Calculated properties

With HSE06, we obtain for the Hf(i) defect in monoclinic HfO2 (P2_1/c) (charge -1, spin 1/2, about C1 symmetry, nucleus: Hf with 7 O at 2.04 to 2.25 Å, 5.16 Å from the atom with the most spin) (remark: hardly checked against measurements for such a metal; the orbital term is left out, and may be large; the isotropic part lacks core polarization) a Hf-177 isotropic HFCC of 19.7 MHz and an axial part (A∥ − A_iso)/2 of the ¹⁷⁷Hf hyperfine tensor of 0.46 MHz.